DFT results

gaseous CH2(SiMe3)2, name: bis(trimethylsilyl)methane; ωB97X-D3(BJ); Hirshfeld charge on each CH3 group: -0.10 e; Hirshfeld charge on each Si atom: 0.39 e; Hirshfeld charge on the CH2 group: -0.19 e
monoclinic hafnium oxide, Ir_Hf, net magnetization 1 μB (q = -2), 0 μB (q = -3); HSE06 hybrid DFT (remark: one charge is never the lowest (negative U); such values missed their lab check); relaxation energy (charge -2, from the geometry of charge -3): 0.91 eV; Huang Rhys factor (charge -2, from the geometry of charge -3): 31; effective phonon energy (charge -2, along the -2/-3 configuration coordinate): 23 meV; relaxation energy (charge -3, from the geometry of charge -2): 1.03 eV; Huang Rhys factor (charge -3, from the geometry of charge -2): 31; effective phonon energy (charge -3, along the -2/-3 configuration coordinate): 27 meV
Mo(NH)F3* dissociation to Mo(NH)F2* and F* on the Mo/N termination of β-Mo2N(001); r²SCAN+rVV10//rev-vdW-DF2 (remark: this method puts whole depositions too far uphill); reaction energy (each species adsorbed separately): 0.50 eV
SrIrGe3 (I4mm); r2SCAN meta-GGA; lattice constant a: 4.478 Å; lattice constant c: 10.101 Å